First-principles data

KBiS₂ (110) surface (P4/mmm), 11.8 Å thick by HSE03 (remark: doubtful: the step to a band edge, which was taken from another method's bands, may not hold here) → VBM depth below vacuum 4.46 eV
Ta₃MoCo₂ (Fmm2) by PBEsol → average DOS within approximately ±0.2 eV of the Fermi level 0.890 states/eV per atom
WMoSe₄ (Pmmn), two-dimensional structure, 2-layer stack by r2SCAN+D3(BJ)-ATM → cleavage energy Ecl 0.33 J/m²
TiS2 (P-3m1), sheet, 2 layers by optB88-vdW → work function 5.87 eV